Computed values

r2SCAN meta-GGA gives an O_N center (site 5 of 6) in triclinic BaWN₃ in P1, No. 1 (1-in-18 replacement) a lattice constant a of 3.813 Å, a lattice constant b of 6.504 Å, a lattice constant c of 6.683 Å, a mean distance from the doped site to its nearest neighbour of 2.018 Å and a change in volume per atom of -0.012 %.